DFT results

compound & space group & method & real relative permittivity (n² − k²) at 633 nm & imaginary dielectric function ε$_{2}$(633 nm) \\
\hline
tetragonal Mg$_{3}$Cu$_{2}$Zn & P4/mmm, no. 123 & DFT (r2SCAN) & -33 & 15 \\
monoclinic Sr$_{2}$PtGa$_{2}$ & C2/m, no. 12 & DFT (r2SCAN) & -8.3 & 14 \\
monoclinic Y$_{6}$GeAs$_{5}$ & C2/m, no. 12 & DFT (r2SCAN) & 4.3 & 8.2 \\
orthorhombic Nb$_{3}$PN & Cmcm, no. 63 & DFT (r2SCAN) & -3.6 & 19 \\
orthorhombic Ti$_{3}$Ir & Immm, no. 71 & DFT (r2SCAN) & -0.89 & 29 \\
cubic Ta$_{3}$Al$_{3}$C & Fd$\bar{3}$m, no. 227 & DFT (r2SCAN) & 4.4 & 22 \\
orthorhombic Ba$_{3}$Pt$_{4}$In$_{4}$ & Immm, no. 71 & DFT (r2SCAN) & 2.0 & 15 \\
La5Cu4AuAl15 & I4mm & DFT (r2SCAN) & -2.5 & 26 \\
orthorhombic ZrAgInGa & Pmmm, no. 47 & DFT (r2SCAN) & 7.0 & 21 \\
hexagonal Mo$_{2}$P$_{3}$ & P$\bar{6}$m2, no. 187 & DFT (r2SCAN) & 12 & 15 \\
orthorhombic Sr$_{6}$Au$_{5}$As & Immm, no. 71 & DFT (r2SCAN) & -2.7 & 9.7 \\
trigonal V$_{4}$Mo$_{2}$Ru$_{3}$ & P$\bar{3}$m1, no. 164 & DFT (r2SCAN) & -4.5 & 37 \\
tetragonal Ca$_{2}$Sn$_{2}$Bi & P4/mbm, no. 127 & r²SCAN+rVV10 & -11 & 22 \\
tetragonal Ba2 In1 O6 Zr1 & P4/mmm, No. 123 & DFT (r2SCAN) & 1.7 & 0.16 \\
monoclinic Ni$_{8}$GaAs$_{2}$ & C2/m, no. 12 & DFT (r2SCAN) & -5.3 & 20 \\
D022 TiAl$_{3}$ & I4/mmm, no. 139 & DFT (r2SCAN) & 17 & 21 \\